HISS gives Zn_Hf point defect close to the interface of amorphous HfO2 on amorphous InGa3Zn2O8 (1.0 Å into the amorphous HfO2 from interface 1, at a site bonded to 5 O) (remark: one site in one model; involves a charge at which the stack's own anions bond to each other; the same calculation in HSE06 missed its lab check) a defect level (+1/0) above EV of a-InGa3Zn2O8 of 2.06 eV.